Simulation summary

Crystal & System & Functional & Remark & Result \\
\hline
β-Si₃N₄(0001) surface with 6.0 NH₂ and 6.0 NH groups per nm² & N atom (in C9H17N2Zr; bonded to 2 C and Zr; accepting an H bond from N; one of 2 alike) of the adsorbed product of the step N-H* + ZrCp(NMe2)3 → N-Zr(C5H5)(NMe2)2* + HNMe2, 0.67 nm⁻² coverage & HSE06 ΔSCF on r2SCAN+rVV10 geometries & not checked against measurements; the product may have lower forms & N 1s BE shift vs. N bonded to 2 C and Zr in ZrCp(NMe2)3(g) -1.08 eV \\
amorphous SiO₂ with a surface OH density of 4.1 nm⁻² & N atom (in a molecule with no bond to the surface; bonded to 2 C and Sn; one of 3 alike) of intact adsorbed Sn(NMe2)4, 0.69 nm⁻² coverage & r2SCAN ΔSCF on r2SCAN+rVV10 geometries & not checked against measurements; one small patch, and a learned potential made the glass; the surface is metastable, as it has a lower form; at best metastable, as a reacted form is lower & N 1s binding energy shift with respect to N bound to 2 C and one Sn in gas-phase TDMASn 0.70 eV; initial-state contribution to the N 1s core-level shift relative to N bonded to 2 C and Sn in gas-phase Sn(NMe2)4 1.23 eV; final-state (screening) part of the N 1s shift (relative to N bonded to 2 C and Sn in gaseous Sn(NMe2)4) -0.53 eV \\